Simulation summary

crystal & system & theory & remark & E$_{rel}$ of the parent crystal (reference: bulk monoclinic P21/c) [meV per cation] \\
\hline
isolated slab with 6 metal-atom layers built from bulk P42/nmc HfO$_2$ in the (001) orientation & planes indexed using lattice constants 3.6, 3.6, 5.2 Å, after adsorption of 4 H$_2$O on each face of the 25 Å² cell & r²SCAN+rVV10 & not checked against measurements & 127.8 \\
slab model of the orthorhombic Pca21 ZrO$_2$ (111) surface (free-standing, 5 cation layers) & polar axis [001], NH occupying surface O sites at a coverage of 4 per 46 Å² on each face & r²SCAN on r²SCAN+rVV10 geometries & not checked against measurements & 50.0 \\